First-principles data

Q: What does r²SCAN give for Zr2SrBaO6 (Cmmm)?
A: The computed lowest direct bandgap is 3.962 eV.

Q: What does HSE06+D3(BJ) give for VCsBr3 (P63/mmc) (+4.5% biaxial strain parallel to (10-10), zero out-of-plane strain) (remark: not the ground state)?
A: The largest local spin magnetic moment μ_spin is 2.574 Bohr magnetons.
When unstrained VCsBr3 (CsNiCl3 type, P63/mmc) is measured, the ordered moment is 1.87 μB (for V, neutron diffraction).

Q: What does GGA-PBE give for NbAlO4 (P-4m2)?
A: The min. optical phonon freq. at Γ (imag. as negative) is 49.87 cm-1.

Q: What does SevenNet-0 (machine-learned potential) give for Ga5CdLi6 (P3m1)?
A: The min. optical phonon freq. at Γ (imag. as negative) is 26.27 cm-1.